r2SCAN gives a freestanding [100]-oriented nanowire, 0.73 nm in diameter, of palladium monosilicide (PdSi) (No. 62) (16 atoms/cell, cell formula Pd8Si8) a fraction of bulk bonds broken in the ideal cut (bond cutoff 2.93 Å) of 31 % and a fraction of undercoordinated atoms in the ideal bulk-cut structure of 88 %. LAK on r²SCAN geometries predicts that ZnO (P63mc) with Mo on 6.25% of the Zn sites (2.6×10²¹ cm⁻³) (periodic array of neutral dopants, at the undoped r2SCAN lattice, site symmetry m, no spin-orbit coupling) (remark: the same calculation in HSE06 missed its lab check; another form is close in energy, and other methods may prefer it; the Fermi level is uncertain) has an E_F − E_VBM of 3.087 eV and a doping-induced increase in optical bandgap of 1.838 eV. PBEsol on r²SCAN geometries predicts that Mg_Al in ScAl (No. 221) (rich limits from the elemental reference phases or the onset of spontaneous vacancy formation, neglecting secondary compound phases) (remark: not checked against measurements) has a dissolution energy of Mg from bulk Mg (Sc-rich) of -0.34 eV and a dissolution energy of Mg from bulk Mg (Al-rich) of 0.59 eV. r²SCAN+rVV10 predicts that the reaction CH3* + H* → CH4(g) (recombinative desorption) at facing atoms of two dimer rows (Ge-CH3 and Ge-H) on Ge(001)-(2×1) with all other surface sites capped by H (slab model with a 2.56 nm² lateral cell) has a R(C-H) in the transition-state geometry, new bond of 1.47 Å, a TS bond length of the Ge–C bond that is cleaved of 2.53 Å, a TS bond length of the Ge–H bond that is cleaved of 1.78 Å and a lower bound on the size of the imaginary frequency along the reaction coordinate at the TS of 1094 cm⁻¹. ωB97X-D3(BJ) gives the gas-phase reaction Rh(NH2)Cl2 + NH3 → Rh(NH2)2Cl + HCl a r(Rh–Cl) of the reacting bond in the first reactant of 2.23 Å, a Rh–Cl Mayer bond order in the first reactant (reacting bond) of 0.96, a Hirshfeld charge q_Rh in reactant 1 of 0.48 e, a reacting H-N bond distance in reactant 2 of 1.01 Å and a Mayer bond order of the second reactant's reacting hydrogen–nitrogen bond of 1.00. r²SCAN on HSE06 geometries gives the Y_Zr–La_Zr complex in ordered Hf0.5Zr0.5O2 (No. 7) (polar orthorhombic phase, Hf and Zr in alternate (001) planes, charge -1, spin 1/2, about C1 symmetry, nucleus: O with 1 Zr at 2.12 Å, 2 Hf at 2.13 to 2.24 Å and 1 La at 2.44 Å, 4.64 Å from the atom with the most spin) (remark: this charge is never the stable one) a ¹⁷O nuclear quadrupole coupling e²Qq/h of -1.51 MHz and a site spin magnetisation (Voronoi-cell integration) of 0.024 electrons. r²SCAN+rVV10 gives a freestanding (111)-oriented ZrO2 thin film 6 cation layers thick, cut from the ferroelectric orthorhombic Pca2_1 phase (P along c, 1 × (+OH⁻ positive face, +H⁺ negative face), 2 La-for-Zr substitution and 1 V_O per 46 Å² surface cell, dopants in the inner middle layers) (remark: not checked against measurements; the doped film is only metastable) a mean effective co-ordination number of lanthanum of 7.8, an avg. bond length (La) of 2.447 Å, a mean La Bader charge of 2.16 e, a nearest-neighbor La–La distance of 3.72 Å, a shortest La–vacancy distance d(La–V_O) of 3.58 Å and a mean change in the vectors of bonds distant from the dopant sites of 0.08 Å. HSE06 ΔSCF on r²SCAN geometries gives an O atom (of a hydroxyl; neighbours Ga at 1.89 Å (which has 5 O), Zn at 1.95 Å (4 O); H at 0.985 Å; 0.99 Å from the defect) at interstitial H (charge -1; as a hydroxyl; nearest metals Zn at 2.4 Å, Zn at 2.5 Å, Ga at 2.5 Å, In at 2.8 Å and Ga at 3.0 Å) in amorphous phase of In-Ga-Zn-O with 2:1:3 cation stoichiometry (remark: a learned potential made the glass; metals trap two of the electrons, and in HSE06 such forms are almost never as stable as charge +1; includes a lasting rearrangement of the glass; without the cell's charged background, about 0.2 eV higher per unit of positive charge) a XPS chemical shift ΔE_b of the O 1s level relative to its mean in the defect-free film of 0.95 eV. DD-PBE0 on HSE06 geometries gives the V_P–Mg_Ga complex in gallium monophosphide (GaP) (charge -1, spin 1/2, about Cs symmetry, nucleus: P with 4 Ga at 2.35 to 2.38 Å, 2.38 Å from the atom with the most spin, mean of 2 alike) (remark: the isotropic part lacks core polarization) an isotropic ³¹P hyperfine coupling constant of 130 MHz and an axial hyperfine parameter b of phosphorus-31 (with A∥ = a + 2b) of 18.9 MHz. rev-vdW-DF2 gives HCO on the Si-terminated (110) surface of Mo5Si3 an adsorbate net charge from Bader charge analysis of -1.29 e, a ΔΦ (after minus before adsorption) at one adsorbate per 1.01 nm² of 0.04 eV and a maximum harmonic vibrational wavenumber of the adsorbate of 2964 cm⁻¹. PBEsol on r²SCAN+rVV10 geometries gives a shorted capacitor of polar (Pca21) Hf0.5Zr0.5O2 (001) on Ti-ended TiN(111) and under Au(111) (8 cation planes thick, ordered alloy, rock-salt TiN and fcc Au strained to fit the film, abrupt single-domain model, polarization counted from cubic fluorite, at the top electrode) (remark: the same calculation in r2SCAN+rVV10 missed its lab check; an electrode reconstructed; includes any change in the interface's bonding) a change in electron barrier height on polarisation reversal (pointing away from the electrode minus towards it) of -1.00 eV. r²SCAN-D4/SMD//B3LYP-D4 with 12 explicit outer waters gives the electrode reaction [Cu(C4H2O4)(H2O)3](aq) + e⁻ → [Cu(C4H2O4)(H2O)3]⁻(aq) (ligand, in any protonation state: maleate) (remark: the method's mean absolute error on like measurements is 0.30 V) an E° vs SHE of -0.12 V. r²SCAN molecular dynamics predicts that a recoiling S atom in MoS2 (2H polytype, bonded to 3 Mo, 150-atom cell at 0 K, at r2SCAN+rVV10's lattice, kicked about 3° off [0001], 47° from pointing at a bonded neighbour, on a line that passes 0.2 Å from the S atom 3.1 Å ahead) (remark: not checked against measurements) has a threshold displacement energy for any permanent damage of 31.1 eV and an E_d (Frenkel defect, not necessarily of the primary knock-on atom) of 31.1 eV. r2SCAN predicts that an O atom (bonded to 2 In and 2 Ga; 2.46 Å from the defect) at an O vacancy holding two H (charge +2; as one H on metal and a hydroxyl; the missing O was bonded to 3 In and 1 Ga; nearest metals Ga at 2.0 Å, In at 2.1 Å, In at 2.2 Å, In at 2.4 Å and In at 3.6 Å) in amorphous In-Ga oxide (In:Ga = 3:1) (remark: such values missed their lab check; a learned potential made the glass; the sign means little, as η is near 1) has a C_Q (e²qQ/h) of ¹⁷O of 3.25 MHz and an electric field gradient asymmetry parameter of 0.98. PBEsol ΔSCF on r²SCAN+rVV10 geometries predicts that a Hf atom (bonded to 4 F, and to 2 O of the surface) of intact adsorbed HfF4 on a-SiO2 carrying 2.1 trimethylsilyloxy groups and 2.1 OH per square nanometre (surface coverage 0.69 nm⁻²) (remark: not checked against measurements; one small patch, and a learned potential made the glass; the surface is metastable, as it has a lower form; less sure for a transition metal in a compound) has an E_B(Hf 4f7/2) − E_B(Hf 4f7/2 of Hf bonded to 4 F in gas-phase HfF4) of -2.76 eV. transition-state theory with Eckart tunneling on PW6B95-D3(BJ)//ωB97X-D3(BJ) predicts that the gas-phase reaction Hf(CH3O)4 + CH3CH2OH → Hf(CH3CH2O)(CH3O)3 + CH3OH (remark: the same calculation in ωB97M-V missed its lab check on rates; overstated, as the saddle lies below the reactants) has a base-10 logarithm of the limiting high-pressure rate constant k_∞ in cm³ molecule⁻¹ s⁻¹ at 100 °C of -13.6, a base-10 logarithm of the limiting high-pressure rate constant k_∞ in cm³ molecule⁻¹ s⁻¹ at 200 °C of -13.8, a base-10 logarithm of the limiting high-pressure rate constant k_∞ in cm³ molecule⁻¹ s⁻¹ at 300 °C of -13.9 and a base-10 logarithm of the limiting high-pressure rate constant k_∞ in cm³ molecule⁻¹ s⁻¹ at 400 °C of -13.9. r²SCAN+rVV10 gives a surface N atom (bonded to 2 Si, and to C and Co of the adsorbate; 0.3 Å below the adsorbate-free surface's top heavy atom) beside intact adsorbed dicobalt hexacarbonyl tert-butylacetylene on bare (0001) face of beta-Si3N4 (surface coverage 0.67 nm⁻²) (remark: the surface is metastable, as it has a lower form; partly dissociated, with a bond stretched by over 18%; at best metastable, as a reacted form is lower; a bond of the surface opens) a minimum N–Si bond length of 1.80 Å, a d_max(N–Si) of 1.83 Å, a bond length between surface N and adsorbate C of 1.41 Å and a bond length between surface N and adsorbate Co of 2.14 Å. r2SCAN gives an O atom (bonded to 3 Ga; 3.99 Å from the defect) at interstitial H (charge +1; as a hydroxyl; nearest metals Zn at 2.3 Å, Ga at 2.4 Å, Zn at 2.8 Å, Ga at 3.0 Å and Ga at 3.1 Å) in gallium zinc oxide (amorphous, 2 Ga per 1 Zn) (remark: such values missed their lab check; a learned potential made the glass) a C_Q (e²qQ/h) of ¹⁷O of 5.03 MHz and an electric field gradient asymmetry parameter of 0.48. r²SCAN+rVV10 predicts that the polar Pca2₁ phase of Hf0.5Zr0.5O2 with 3.12 cat.% Mg and 6.25 cat.% Ta (zero external stress, single Zr15Hf14Ta2MgO64 SQS cell, concerted ferroelectric switching via tetragonal geometry) has a V_TS per cation of 33.44 Å^3 and a calculated bandgap (at the transition state) of 4.4 eV. HSE06 predicts that C on Si's site near the interface of nitrided SiO2 on the polar faces of 4H-SiC (1.9 Å into the amorphous SiO2 from interface 2, the C face, (000-1), of 4H-SiC against nitrided SiO2, at a site bonded to 4 O) (remark: one site in one model; includes a wider rearrangement of the stack; its rebonding leaves an atom further out short of a bond; involves a charge that breaks a bond of the interface's own; not converged with the cell's size; this method missed its lab check) has a thermodynamic transition level ε(0/-1) relative to the 4H-SiC valence band maximum of 1.95 eV, a 0/-1 transition level below the CBM of 4H-SiC of 1.19 eV, a (0/-1) charge transition level above the a-SiO2 VBM of 4.23 eV, a thermodynamic transition level (0/-1), energy below the conduction band minimum of amorphous SiO2 of 3.24 eV, a thermodynamic transition level ε(-1/-2) relative to the 4H-SiC valence band maximum of 2.22 eV and a -1/-2 transition level below the CBM of 4H-SiC of 0.92 eV. r²SCAN on HSE06 geometries gives the C_Si–Al_Si complex in zinc-blende carborundum (3C polytype, charge 0, spin 1/2, about Cs symmetry, nucleus: Al with 4 C at 1.95 to 2.19 Å, part of the defect, 2.19 Å from the atom with the most spin) (remark: the isotropic part lacks core polarization) an isotropic ²⁷Al HFCC of -30.7 MHz and an axial part b of the aluminum-27 hyperfine interaction (A∥ = A_iso + 2b) of 10.3 MHz. optB88-vdW//rev-vdW-DF2 predicts that the elementary step CoH(PF3)4* ⟶ CoH(PF3)3* + PF3* on CoSi2(111) (Si termination) precovered with 4.0 CH3/nm² (slab area 1.49 × 10⁻¹⁴ cm² per cell) (remark: the same calculation in rev-vdW-DF2 missed its lab check on clean surfaces' barriers; the barrier may be too high, as the path starts above the reactants' lowest state; the layer rearranges into a higher form than its reference, and a lower one may exist) has a forward activation barrier from the adsorbed reactant of 1.81 eV, a transition-state level on the energy profile, with the gas-phase reactant as zero of 0.98 eV and a transition-state destabilisation relative to the clean surface, both energies referenced to the gas (positive = less stable) of 0.18 eV. B3LYP-D4/C-PCM gives the second intermediate in the aqueous oxidation of the Ge-Ge bond of Ge(OH)2-Ge on an edge of a ten-atom cage cut from germanium and capped with H, as on a (100) face (a cluster model of germanium) by peracetic acid (3 further explicit waters, etchant at 1 mol/L, multistep oxidation; at this point: adduct) a r(Ge–Ge_leaving) of 2.460 Å. r2SCAN predicts that an O atom (bonded to 2 Ga and 1 Zn; 2.86 Å from the defect) at an O vacancy holding two H (charge +2; as one H on metal and a hydroxyl; the missing O was bonded to 2 Ga and 1 Zn; nearest metals Ga at 1.9 Å, Ga at 1.9 Å, Ga at 3.5 Å, Zn at 3.8 Å and Ga at 3.8 Å) in amorphous Ga-Zn oxide (Ga:Zn = 1:1) (remark: such values missed their lab check; a learned potential made the glass; includes a lasting rearrangement of the glass) has a C_Q (e²qQ/h) of ¹⁷O of 5.76 MHz and an electric field gradient asymmetry parameter of 0.10. ωB97M-V/C-PCM//B3LYP-D4 gives the acid hydrolysis of the Si-H bond of Si(GeH3)3-H (a cluster model of SiGe) with H3O⁺ in aqueous solution (3 more waters included explicitly, 1 mol dm⁻³ etchant, proceeds directly with no adduct) (remark: this method missed its lab check; the change with temperature is unreliable; probably too high, as the hydronium must stay beside the bond) a decadic logarithm of the Eyring–Polanyi rate per bond in s⁻¹ at 80 °C with etchant at 1 mol dm⁻³ of -12.1 and a decadic logarithm of the Eyring–Polanyi rate per bond in s⁻¹ at 160 °C with etchant at 1 mol dm⁻³ of -9.2. r2SCAN predicts that C migration by the interstitial mechanism in TaB2 (P6/mmm) (at the highest saddle for diffusion within the (001) plane, C next to 2 B) (remark: the real crystal is probably full of vacancies, unlike this ideal one) has a closest C-B contact of 1.44 Å, a separation of the carbon atom from the closest ideal C-neighboring boron lattice site of 0.91 Å and a C jump distance of 1.07 Å. rev-vdW-DF2 gives the reaction HCOOH* → HCO* + OH* on Ir(111) precovered with 3.1 acac per nm² (1.61 nm² cell, acac: acetylacetonate) (remark: this method missed its lab check on clean surfaces' barriers; the layer has a lower arrangement that the search missed; counts from the reactant's rearranged layer; the top may be too high, as its layer is in a higher form than the reactant's; the search may have missed a lower arrangement of the layer; any barrier to entering the layer is left out) a transition-state level on the energy profile, with the gas-phase reactant as zero of 0.22 eV. PBEsol on r²SCAN geometries gives V dissolved in Ru2Al3 (No. 139) (rich limits from the elemental reference phases or the onset of spontaneous vacancy formation, neglecting secondary compound phases) (remark: the same calculation in r2SCAN missed its lab check) an equilibrium E_a for Al-vacancy-assisted diffusion from the ground-state site, Ru-rich of 2.92 eV and an Al-rich equilibrium activation enthalpy of diffusion via V_Al, with its most stable site as the zero of energy of 4.74 eV. DD-r²SCAN predicts that the H_i–Y_Hf complex in hafnium(IV) oxide (HfO2) (No. 29) (lowest formation energy configuration for each q) (remark: not checked against measurements) has a trap level E_t − E_v (0/1+) of 0.86 eV, a rate of change with pressure of E_T − E_V for the (+1/0) level of -5 meV/GPa and a rate of change with pressure of E_C − E_T for the (+1/0) level of 17 meV/GPa. r²SCAN+rVV10 gives the band of the antisymmetric N-H stretch of NH2 bonded to two Mo (one mode per cell) at the reacting site before the step NH2* → NH* + H* (earlier: NH2 is adsorbed alone) on adsorbate-free Mo(110) (computational cell 1.1 nm² in area) (remark: such values missed their lab check in r2SCAN+rVV10) a harmonic vibrational frequency of 3491 cm⁻¹, an anharmonicity-corrected wavenumber (Morse model) of 3323 cm⁻¹ and a harmonic frequency with H replaced by D of 2572 cm⁻¹. transition-state theory on RPBE with r²SCAN+rVV10's prefactor gives a single In adatom at a close-packed step of Al(100) (remark: the same calculation in r2SCAN+rVV10 missed its lab check on barriers) a single-path rate of terrace migration by hopping at 25 °C of 2.6e+08 s⁻¹, a single-path rate of terrace migration by hopping at 100 °C of 1.5e+09 s⁻¹, a single-path rate of terrace migration by hopping at 250 °C of 1.2e+10 s⁻¹ and a single-path rate of terrace migration by hopping at 400 °C of 3.6e+10 s⁻¹. HSE06 on r²SCAN geometries predicts that a Ga atom (bonded to 4 O; 3.47 Å from the defect) at an O vacancy (charge 0; the missing O was bonded to 2 Ga and 1 Zn; nearest metals Zn at 1.5 Å, Ga at 1.9 Å, Ga at 2.4 Å, Ga at 2.9 Å and Zn at 3.2 Å) in gallium zinc oxide (amorphous, 1 Ga per 2 Zn) (remark: such values missed their lab check; a learned potential made the glass; includes a lasting rearrangement of the glass) has a C_Q(⁷¹Ga) of -30.6 MHz.